DFT results

dehydrated amorphous SiO2 with strained, exposed Si sites and 1.4 free OH/nm², C atom (bonded to 3 H and O) of intact adsorbed SiMe3(OMe), coverage 0.69 per nm²
functional: PBEsol ΔSCF on r²SCAN+rVV10 geometries
remark: its lab check passed, but had no case like this; one small patch, and a learned potential made the glass; the surface is metastable, as it has a lower form
C 1s core-electron binding energy (CEBE) from the adsorbate-free substrate's vacuum level on a scale anchored to one measured line: 293.05 eV

pristine ruthenium (0001) substrate, C atom (bonded to 2 H and 2 C; one of 2 alike) of intact adsorbed tricarbonyl(1,3-cyclohexadiene)ruthenium, coverage 0.99 per nm²
functional: r²SCAN ΔSCF on r²SCAN+rVV10 geometries
remark: its lab check passed, but had no case like this; at best metastable, as a reacted form is lower; a charge-transfer final state, so the main line may lie higher
C 1s XPS peak position on a Fermi-referenced binding-energy scale calibrated with one measured line: 284.68 eV